Q: What does PBEsol give for (In, Ta) co-doped BaZrO3 perovskite (1 In and 1 Ta on Zr sites per 8 f.u.) (zero-stress geometry in P-1, lowest-energy atomic arrangement found, axes chosen so that apc ≤ bpc ≤ cpc) (remark: the same calculation in r2SCAN+rVV10 missed its lab check; its symmetry isn't settled)?
A: The a-axis soft-mode frequency is 96 1/cm, the b-axis soft-mode frequency is 96 1/cm, the soft-mode wavenumber along c is 101 1/cm, the Δε_soft/ε_ion along a is 0.23, the b-axis soft-mode contribution normalized to the b-axis ionic dielectric constant is 0.17 and the relative weight of the soft mode in the phonon part of the permittivity (E ∥ c) is 0.30.

Q: What does LDA give for a perovskite cell of 8 BaZrO3 units with 1 of its barium atoms replaced by magnesium (stress-free, space group Amm2, pseudocubic axes a ≤ b ≤ c) (remark: the same calculation in r2SCAN+rVV10 missed its lab check; the cell is polar, so this may be a frozen ferroelectric's response)?
A: The a-axis soft-mode frequency is 216 1/cm, the b-axis soft-mode frequency is 225 1/cm, the soft-mode wavenumber along c is 225 1/cm, the Δε_soft/ε_ion along a is 0.45, the b-axis soft-mode contribution normalized to the b-axis ionic dielectric constant is 0.20 and the relative weight of the soft mode in the phonon part of the permittivity (E ∥ c) is 0.20.

Q: What does LDA give for perovskite BaTiO3 with 4 Ba replaced by Bi and 4 Ti by Sc in a supercell of 8 formula units (unstressed Cc phase, one quasi-random configuration, a ≤ b ≤ c in the pseudocubic frame) (remark: the same calculation in r2SCAN+rVV10 missed its lab check; the cell is polar, so this may be a frozen ferroelectric's response)?
A: The a-axis soft-mode frequency is 51 1/cm, the b-axis soft-mode frequency is 51 1/cm, the soft-mode wavenumber along c is 181 1/cm, the Δε_soft/ε_ion along a is 0.12, the b-axis soft-mode contribution normalized to the b-axis ionic dielectric constant is 0.12 and the relative weight of the soft mode in the phonon part of the permittivity (E ∥ c) is 0.07.

Task: estimate the PBEsol result for the Ruddlesden-Popper phase Sr4Ti3O10 with 2 Hf substituted for Ti in a cell of 2 formula units (minimum-energy arrangement found, unstressed, space group P21/c, Ruddlesden-Popper parent axes a ≤ b) (remark: the same calculation in r2SCAN+rVV10 missed its lab check; the Ruddlesden-Popper cell can't hold tilts that may lower it).
Answer: a-axis soft-mode frequency 113 1/cm, b-axis soft-mode frequency 113 1/cm, soft-mode wavenumber along c 212 1/cm, Δε_soft/ε_ion along a 0.15, b-axis soft-mode contribution normalized to the b-axis ionic dielectric constant 0.15 and relative weight of the soft mode in the phonon part of the permittivity (E ∥ c) 0.28

Task: estimate the r2SCAN+rVV10 result for perovskite KTaO3 ((110) film at 0% biaxial strain, space group Pm-3m, pseudocubic axes a ≤ b) (remark: this method missed its lab check; r2SCAN+rVV10 missed a lab check of how strain shifts anatase's soft mode; the soft mode is very sensitive to the pseudopotentials).
Answer: a-axis soft-mode frequency 87 1/cm, b-axis soft-mode frequency 87 1/cm, soft-mode wavenumber along c 89 1/cm, Δε_soft/ε_ion along a 0.95, b-axis soft-mode contribution normalized to the b-axis ionic dielectric constant 0.95 and relative weight of the soft mode in the phonon part of the permittivity (E ∥ c) 0.95

Task: estimate the LDA result for defective rutile TiO2 with 4 Ti substituted by V and 1 additional Ti atom removed in a cell of 12 formula units (lowest-energy config. found, stress = 0, SG P1, ideal rutile axes, a ≤ b) (remark: the same calculation in r2SCAN+rVV10 missed its lab check; the cell is polar, so this may be a frozen ferroelectric's response; undoped rutile TiO2 comes out much too soft).
Answer: a-axis soft-mode frequency 54 1/cm, b-axis soft-mode frequency 54 1/cm, soft-mode wavenumber along c 116 1/cm, Δε_soft/ε_ion along a 0.17, b-axis soft-mode contribution normalized to the b-axis ionic dielectric constant 0.27 and relative weight of the soft mode in the phonon part of the permittivity (E ∥ c) 0.16

Q: What does r2SCAN+rVV10 give for perovskite CaTiO3 with 2 Ca replaced by Bi and 2 Ti by Sc in a supercell of 8 formula units (space group P1, single quasi-random configuration, relaxed stress-free cell, referred to pseudocubic axes a ≤ b ≤ c) (remark: this method missed its lab check; the perovskite cell's tilts and polarity may come from its cation order; the cell is polar, so this may be a frozen ferroelectric's response)?
A: The a-axis soft-mode frequency is 107 1/cm, the b-axis soft-mode frequency is 165 1/cm, the soft-mode wavenumber along c is 100 1/cm, the Δε_soft/ε_ion along a is 0.19, the b-axis soft-mode contribution normalized to the b-axis ionic dielectric constant is 0.16 and the relative weight of the soft mode in the phonon part of the permittivity (E ∥ c) is 0.29.

Q: What does PBEsol give for perovskite SrZrO3 with 1 Zr replaced by In and 1 O by F in a supercell of 8 formula units (most favorable arrangement found, cell and ions relaxed, space group P1, referred to pseudo-cubic axes a ≤ b ≤ c) (remark: the same calculation in r2SCAN+rVV10 missed its lab check; the cell is polar, so this may be a frozen ferroelectric's response)?
A: The a-axis soft-mode frequency is 199 1/cm, the b-axis soft-mode frequency is 208 1/cm, the soft-mode wavenumber along c is 112 1/cm, the Δε_soft/ε_ion along a is 0.11, the b-axis soft-mode contribution normalized to the b-axis ionic dielectric constant is 0.17 and the relative weight of the soft mode in the phonon part of the permittivity (E ∥ c) is 0.18.